compound; symmetry; system; theory; V/N [A^3/atom]
Na3Y3Se5S; Cm; 2 GPa; r2SCAN; 24